First-principles data

The point defect In_Ge in CaRh6Ge3Sb (P-6m2, No. 187) (substituted fraction x = 1/9) was studied in DFT-r2SCAN, where its substitution energy equals 0.96 eV. Within PET-OMat-S (machine-learned potential), LaCrSe3 (Pnma, No. 62) is found to have a heat of formation of -1.30 eV per atom. Sr2Ca2SnPb3Te8 (C2/m, No. 12) was studied in DFT-HSE06, where its Sn–neighbour distance averaged over the 6 closest atoms equals 3.209 angstrom and its Pb–neighbour distance averaged over the 6 closest atoms equals 3.278 angstrom. Au2Cu2Al3InTe8 (C2, No. 5) was studied in DFT-r2SCAN, where its heat of formation equals -0.37 eV per atom. Within r2SCAN+rVV10, Zn substituting for Cu (9-fold site) in Sc3Cu4Sn2 (P31m) (1 in 12) is found to have a substitution energy of -0.40 eV. Li2CaAg2As2 (R-3m, No. 166) was studied in DFT-PBEsol, where its incompressibility equals 57 GPa. The point defect In_Ga (10-fold site) in YRuGa3 (Pm-3m, No. 221) (substituted fraction x = 1/18) was studied in AM05, where its N(E) within ~0.4 eV of EF equals 0.430 states/eV per atom. The (001) surface of HfCoSi2 (Cmcm) (5.8 Å film) was studied in DFT-r2SCAN, where its mean NN distance equals 2.357 angstrom, its separation of the film's two opposite outermost atomic planes equals 4.113 angstrom and its smallest interatomic separation equals 2.179 angstrom. The point defect Te_I in a sheet of RhClI2 (substituted fraction x = 1/16) was studied in N12 (remark: doubtful), where its IP equals 5.36 eV. Ga5Sb3Se3 (Pmm2) was studied in PET-OMAD-S (machine-learned potential), where its isotropic shear modulus μ (Hill approximation) equals 18.01 GPa, its VRH Young's modulus equals 45.57 GPa, its maximum zone-centre vibrational frequency of the computational cell equals 269.1 cm^-1, its Poisson's ratio (Voigt–Reuss–Hill average) equals 0.265, its longitudinal sound speed in the polycrystalline material equals 3.296 km/s and its shear sound speed (polycrystalline) equals 1.863 km/s. The (110) surface of IrCoGa2 (P4/mmm) (4.2 Å film) was studied in DFT (LDA) (remark: doubtful: it includes the strain energy of another functional's geometry), where its surface formation energy equals 2.22 J m⁻². The point defect Pb_Mg in MgZr2In (P4/mmm, No. 123) (substituted fraction x = 1/8) was studied in DFT (LDA), where its N(E) within ~0.4 eV of EF equals 0.837 states/eV per atom.